We ran LC-ωPBE-D3(BJ)/SMD//B3LYP-D4 on HCl + Ti(OH)$_{3}$(OTiF$_{3}$) → TiF$_{3}$Cl + Ti(OH)$_{4}$ (in water) (1 molar in pure water, molecules treated as undissociated, explicit solvent omitted) (remark: checked against only a few measurements) and found that its Gibbs energy of reaction at 25 °C is 20.9 kJ/mol.